First-principles data

a free-standing (110) film of 6 cation layers cut from tetragonal (P42/nmc) Hf0.5Zr0.5O2, indexed on a 3.6 × 3.6 × 5.2 Å cell, Hf and Zr in alternate planes, 1×2 cell, bare, held to its symmetry by r2SCAN+rVV10 (remark: not checked against measurements; keeps its phase only while its symmetry is held) → diagonal component of the surface stress tensor along the 5.06 Å cell edge (tension positive) -0.06 N/m, surface stress in the in-plane direction orthogonal to the 5.06 Å edge of the surface cell (positive values tensile) 1.14 N/m, magnitude of the surface shear stress along the 5.06 Å cell edge 0.00 N/m